DFT results

DFT-LDA predicts that Co2NiCuAl2In2 (Pmm2) (1 + 1 superlattice) has a density of states within about 0.4 eV of the Fermi energy of 0.531 states/eV per atom and a highest spin moment of any atom of 0.017 Bohr magnetons. r2SCAN meta-GGA gives YSn (Cmcm) a density of states within about 0.4 eV of the Fermi energy of 0.507 states/eV per atom. DFT (PBEsol) predicts that Hf8VMo (P2/m) (1 + 1 superlattice) has a density of states within about 0.4 eV of the Fermi energy of 1.093 states/eV per atom, a spin polarization P close to the Fermi level of -7.17 % and a highest spin moment of any atom of 1.190 Bohr magnetons. optB88-vdW gives PdTeSe (P3m1) (1 + 1 superlattice) a density of states within about 0.4 eV of the Fermi energy of 0.459 states/eV per atom, a Voigt–Reuss–Hill shear modulus of 21.43 GPa, a Hill Young's modulus EH of 57.01 GPa, a Poisson's ratio (Hill) of 0.330, an isotropic aggregate VP of 3.398 km/s and a transverse elastic wave velocity in the polycrystal of 1.710 km/s. r2SCAN meta-GGA predicts that VMoWSi3C6 (P3m1) (1 + 1 superlattice) has a density of states within about 0.4 eV of the Fermi energy of 0.407 states/eV per atom. DFT (PBEsol) predicts that GaHg3Ba4 (Pmm2) has a density of states within about 0.4 eV of the Fermi energy of 0.858 states/eV per atom. r2SCAN+rVV10 gives Ir4CoPtNi2 (P-4m2) (1 + 1 superlattice) a density of states within about 0.4 eV of the Fermi energy of 1.154 states/eV per atom. OFR2 predicts that Pt2Mo (Immm) has a density of states within about 0.4 eV of the Fermi energy of 0.599 states/eV per atom. HSE06 hybrid DFT gives Zn4CuCa2Ge3 (P-4m2) a density of states within about 0.4 eV of the Fermi energy of 0.215 states/eV per atom. rSCAN predicts that AgRu4MoTi2 (P4/mmm) has a density of states within about 0.4 eV of the Fermi energy of 0.622 states/eV per atom. DFT (PBEsol) predicts that ordered NbTiMo0.5W0.5Co (Pma2) (2 + 2 superlattice) has a density of states within about 0.4 eV of the Fermi energy of 0.915 states/eV per atom. HSE06 hybrid DFT predicts that AlPd2 (I4/mcm) has a density of states within about 0.4 eV of the Fermi energy of 0.286 states/eV per atom. optB88-vdW predicts that ordered Mg0.5Cd0.5Te (P4/mmm) (1 + 1 superlattice) has a density of states within about 0.4 eV of the Fermi energy of 0.360 states/eV per atom. DFT (PBEsol) gives Ga3AsSb2 (F222) a density of states within about 0.4 eV of the Fermi energy of 0.386 states/eV per atom. TM gives ordered Cs2.5K0.5Sb0.5As0.5 (P3m1) (2 + 2 superlattice) a density of states within about 0.4 eV of the Fermi energy of 0.644 states/eV per atom. HSE06 hybrid DFT gives AlTaNb (P63/mmc) a density of states within about 0.4 eV of the Fermi energy of 0.508 states/eV per atom. HSE06 hybrid DFT predicts that Ni3Pd3Cd2 (P-3m1) (2 + 2 superlattice) (remark: doubtful: the run may have ended in a false, metastable or unconverged electronic or spin state) has a density of states within about 0.4 eV of the Fermi energy of 0.321 states/eV per atom, a spin polarization P close to the Fermi level of -21.04 % and a highest spin moment of any atom of 0.901 Bohr magnetons. DFT-LDA predicts that ordered VSi0.5Ge0.5O2 (R-3m) (1 + 1 superlattice) has a density of states within about 0.4 eV of the Fermi energy of 0.590 states/eV per atom. HSE06 hybrid DFT gives monoclinic CoGe (C2/m) a density of states within about 0.4 eV of the Fermi energy of 0.297 states/eV per atom. BEEF-vdW gives Ti4AlGaO2 (P-6m2) (1 + 1 superlattice) a density of states within about 0.4 eV of the Fermi energy of 0.645 states/eV per atom. r2SCAN+rVV10 predicts that ordered NbTaAl0.5Ga0.5 (P-6m2) (1 + 1 superlattice) has a density of states within about 0.4 eV of the Fermi energy of 0.675 states/eV per atom. DFT-LDA predicts that FeB-type ZrGe has a density of states within about 0.4 eV of the Fermi energy of 0.332 states/eV per atom. r2SCAN meta-GGA gives PtNiNb (Pmmn) (2 + 2 superlattice) a density of states within about 0.4 eV of the Fermi energy of 0.658 states/eV per atom. vdW-DF-cx predicts that RuNbO4 (Pmn21) (2 + 2 superlattice) has a density of states within about 0.4 eV of the Fermi energy of 0.439 states/eV per atom. r2SCAN meta-GGA gives ZrPtSi2 (Cmcm) a density of states within about 0.4 eV of the Fermi energy of 0.226 states/eV per atom. optPBE-vdW gives CoRh2W (Ama2) a density of states within about 0.4 eV of the Fermi energy of 0.753 states/eV per atom, a spin polarization P close to the Fermi level of -4.67 % and a highest spin moment of any atom of 0.731 Bohr magnetons. r2SCAN meta-GGA predicts that AuPd2W (R-3m) has a density of states within about 0.4 eV of the Fermi energy of 0.700 states/eV per atom. r2SCAN meta-GGA gives NiCoMn2Si2 (Pmc21) (1 + 1 superlattice) a density of states within about 0.4 eV of the Fermi energy of 0.465 states/eV per atom, a spin polarization P close to the Fermi level of -45.93 % and a highest spin moment of any atom of 3.348 Bohr magnetons. r2SCAN+rVV10 predicts that Co2Ir4FeMn (Pmmm) (1 + 1 superlattice) has a density of states within about 0.4 eV of the Fermi energy of 1.055 states/eV per atom, a spin polarization P close to the Fermi level of 8.64 % and a highest spin moment of any atom of 3.114 Bohr magnetons. DFT-LDA predicts that In (R-3m) has a density of states within about 0.4 eV of the Fermi energy of 0.429 states/eV per atom. MS-B86bl gives SrPd2GaSi (P4/nmm) a density of states within about 0.4 eV of the Fermi energy of 0.549 states/eV per atom. TASK gives CoIrW2 (P4/mmm) a density of states within about 0.4 eV of the Fermi energy of 0.505 states/eV per atom.